Computed values

crystal  space group  case  functional  remark  surface energy per unit area [J/m2]
(311)-oriented simple cubic Po surface  -  5.0 Å thick layer  PET-MAD-S 1.6 (machine-learned potential)  -  0.35
(110)-oriented V2Al3 surface  P4132  9.4 Å thick layer  r²SCAN  -  2.03
(001)-oriented HfNb6Mo2 surface  C2/m  9.3 Å thick layer  HISS  doubtful: it includes the strain energy of another functional's geometry  2.49
(100)-oriented CdZn2SeTe2 surface  I-4m2  4.3 Å thick layer  HSEsol  doubtful: it includes the strain energy of another functional's geometry  0.27